Simulation summary

Task: estimate the AM05 result for Mn$_{2}$AgAuCu$_{2}$Al$_{2}$ in P-4m2 (remark: doubtful: it includes the strain energy of another functional's geometry).
Answer: mixing energy relative to MnAuCuAl and MnAgCuAl in the F-43m structure 1.619 meV per atom